{"compound": "rupture of the Si–O linkage of Si(OH)2F-OSiH3 (a molecular model of SiO2) on attack by HF together with CH3COOH in water", "system": "3 additional explicit water molecules, 1 M preassociated etchant, associative pathway", "method": "PBE0-D3(BJ)/SMD//B3LYP-D4", "remark": "this method missed its lab check", "ΔG‡ at 25 °C (maximum rise in G from the reactants or any prior minimum) [kJ/mol]": 42.1, "log10 of the Eyring rate constant per bond (s⁻¹) at 25 °C and 1 M preassociated etchant": 5.4}